First-principles data

lithium magnesium aluminum hydride (LiMgAlH6) (space group P321) was studied in r2SCAN, where its V/N equals 8.8 Å3/atom.

thallium scandium sulfide (TlScS2) (space group P63/mmc) was studied in r²SCAN+rVV10, where its V/N equals 22.8 Å3/atom.

Within PBEsol, niobium cobalt germanide (Nb4CoGe) (space group P4/mcc) is found to have a V/N of 16.0 Å3/atom.

Within r2SCAN, VBO4 (space group I-4) is found to have a V/N of 14.0 Å3/atom.